{"compound": "SnSiGe2", "space_group": "P3m1", "system": "neutral Ge-on-Si antisite (next to 1 Ge and 3 Sn), 32-atom cell, from the pure elements", "method": "LDA", "remark": "doubtful: it includes the strain energy of another functional's geometry", "E_f [eV]": -0.1}
{"compound": "tetragonal WV8", "space_group": "I4/mmm, tetragonal", "system": "Mn_V (14-fold site), substitution level 1/24", "method": "BEEF-vdW", "remark": "doubtful: it includes the strain energy of another functional's geometry", "substitutional energy [eV]": -0.5}
{"compound": "monoclinic CsHPtF6", "space_group": "C2, monoclinic", "system": "Fe_Pt, substitution level 1/4", "method": "HISS", "theoretical energy gap between occupied and unoccupied states [eV]": 2.333, "total spin moment per cell [μB]": 4, "maximum local spin moment [μB]": 3.295}
{"compound": "trigonal TlCsTe", "space_group": "P3m1, trigonal", "method": "TASK", "orientationally averaged effective hole mass (harmonic average) [m₀]": 1.520}
{"compound": "Hf3PTe3", "space_group": "P21/m", "system": "(010) surface, 9.6 Å film", "method": "r2SCAN", "E_surf [J/m^2]": 1.0}
{"compound": "rhombohedral SnSrK2Br6", "space_group": "R3, rhombohedral", "method": "r2SCAN+D3(BJ)", "theoretical max. energy gap near EF [eV]": 3.727, "theoretical energy gap between occupied and unoccupied states [eV]": 3.727}
{"compound": "hexagonal Zn2Sr (10-10) surface", "space_group": "P63/mmc, hexagonal", "system": "5.0 Å slab", "method": "HSE12s", "remark": "doubtful", "electronic DOS in a window of about ±0.2 eV centered on the Fermi energy [states/eV per atom]": 0.437}
{"compound": "orthorhombic ordered In0.8Ga0.2Te", "space_group": "Immm, orthorhombic", "method": "MACE-MPA-0 (machine-learned potential)", "enthalpy of formation [eV per atom]": -0.3}
{"compound": "monoclinic lanthanum diselenide", "space_group": "P21/c, monoclinic", "method": "HSE06", "mean atomic volume [A^3/atom]": 26}
{"compound": "B20 AlPt", "space_group": "P213, cubic", "system": "Cr_Al, substitution level 1/16", "method": "HLE17", "electronic DOS in a window of about ±0.4 eV centered on the Fermi energy [states/eV per atom]": 0.299, "spin polarization around the Fermi energy [%]": 11.42, "total spin moment per cell [μB]": 3.58, "maximum local spin moment [μB]": 3.927}
{"compound": "rhombohedral AuLaO (11-20) surface", "space_group": "R-3m, rhombohedral", "system": "10.1 Å slab", "method": "SCAN+rVV10", "IP [eV]": 4.0}
{"compound": "orthorhombic Ga3PtRu2", "space_group": "Cmmm, orthorhombic", "method": "r2SCAN", "mean atomic volume [A^3/atom]": 14}
{"compound": "monoclinic Sc2TeSeCl2", "space_group": "C2/c, monoclinic", "method": "LDA", "remark": "doubtful", "orientationally averaged effective hole mass (harmonic average) [m₀]": 0.407}
{"compound": "cubic In2Ni6N", "space_group": "Fm-3m, cubic", "system": "neutral v_Ni, 36 atoms/cell", "method": "r2SCAN", "mean outward relaxation of the nearest neighbours around the defect [Å]": 0.103, "greatest distance moved by any host atom [Å]": 0.110}
{"compound": "orthorhombic TiTe5", "space_group": "Cmcm, orthorhombic", "method": "HISS", "theoretical VBM–CBM gap [eV]": 0.0}
{"compound": "In5AlAs4Sb2", "space_group": "P1", "system": "neutral As vacancy (site 1 of 4), 24-atom cell, from the pure elements", "method": "r2SCAN+SOC", "remark": "doubtful: it includes the strain energy of another functional's geometry", "E_f [eV]": 2.5}
{"compound": "rhombohedral hafnium(IV) nitride (11-20) surface", "space_group": "R-3m, rhombohedral", "system": "8.5 Å slab", "method": "HSE06", "IP [eV]": 3.8}
{"compound": "rhombohedral CrTiC", "space_group": "R3m, rhombohedral", "system": "neutral v_Cr, 36-atom supercell, elemental reference states", "method": "MS1", "remark": "doubtful: it includes the strain energy of another functional's geometry", "E_f [eV]": 1.7}
{"compound": "TiIrCoAl", "space_group": "F-43m", "system": "Pt substituting for Ir, 1 in 8", "method": "PBEsol", "remark": "doubtful: the average over energy may be far from the value at the Fermi level itself, and can even change the other way", "spin polarization around the Fermi energy [%]": 28.18}
{"compound": "tetragonal PdVNb6 (100) surface", "space_group": "I4/mmm, tetragonal", "system": "6.9 Å slab", "method": "r2SCAN+SOC", "remark": "doubtful: it includes the strain energy of another functional's geometry", "E_surf [J/m^2]": 2.3}
{"compound": "hexagonal Fe3RuTa2", "space_group": "P63/mmc, hexagonal", "system": "neutral v_Fe, 36-atom supercell, elemental reference states", "method": "PET-OMat-S (machine-learned potential)", "E_f [eV]": 1.9}
{"compound": "orthorhombic Nb3AsP2", "space_group": "Fdd2, orthorhombic", "method": "PET-OMat-S (machine-learned potential)", "mean atomic volume [A^3/atom]": 17}
{"compound": "MnAuCuAl", "space_group": "F-43m", "system": "(110) surface, 4.3 Å film", "method": "PBEsol", "electronic DOS in a window of about ±0.2 eV centered on the Fermi energy [states/eV per atom]": 0.516, "maximum local spin moment [μB]": 3.963}
{"compound": "orthorhombic Rb4FrH5 (100) surface", "space_group": "Immm, orthorhombic", "system": "8.5 Å slab", "method": "rSCAN", "electron affinity (EA) [eV]": 0.7}
{"compound": "cubic ordered Na0.125Li0.875", "space_group": "Im-3m, cubic", "method": "WC", "mean atomic volume [A^3/atom]": 22}
{"compound": "cubic Ga12Mg", "space_group": "Im-3, cubic", "system": "neutral Mg_Ga, 26 atoms/cell", "method": "r2SCAN", "mean outward relaxation of the nearest neighbours around the defect [Å]": 0.001, "greatest distance moved by any host atom [Å]": 0.261}
{"compound": "tetragonal Co2GdB2C (100) surface", "space_group": "I4/mmm, tetragonal", "system": "7.0 Å slab", "method": "PBEsol", "electronic DOS in a window of about ±0.2 eV centered on the Fermi energy [states/eV per atom]": 0.689, "spin polarization around the Fermi energy [%]": 12.65, "maximum local spin moment [μB]": 6.776}
{"compound": "tetragonal Pd2HfSi2 (100) surface", "space_group": "I4/mmm, tetragonal", "system": "7.8 Å slab", "method": "PET-MAD-S 1.6 (machine-learned potential)", "E_surf [J/m^2]": 1.9}
{"compound": "hexagonal AgSc6Te2", "space_group": "P-62m, hexagonal", "system": "neutral Ag_Te, 27 atoms/cell", "method": "HSE06", "electronic DOS in a window of about ±0.4 eV centered on the Fermi energy [states/eV per atom]": 0.827}
{"compound": "hexagonal FeV3Nb2", "space_group": "P63/mmc, hexagonal", "method": "LDA", "electronic DOS in a window of about ±0.4 eV centered on the Fermi energy [states/eV per atom]": 1.041}
{"compound": "orthorhombic rubidium permanganate (001) surface", "space_group": "Pnma, orthorhombic", "system": "11.4 Å slab", "method": "PBEsol", "IP [eV]": 7.4}
{"compound": "Pt3Hf2S7Se3", "system": "ultrathin sheet", "method": "HSE06", "theoretical max. energy gap near EF [eV]": 1.541, "theoretical energy gap between occupied and unoccupied states [eV]": 1.541}